Computed values

B3LYP-D4/C-PCM run on first transition state in the aqueous cleavage of the B-N bond of B(NH2)2-NHB(NH2)2 (a cluster model of boron nitride) by HF with H3O⁺, 3 further explicit waters, etchant at 1 mol/L, its parts already together, associative path; at this point: B-F forms finished: B–N_LG distance (LG: leaving group) = 1.456 Å, modulus of the imaginary frequency ωi = 223 cm^-1, forming B–F bond distance = 1.980 Å, entering group–reaction centre–leaving group angle = 101 °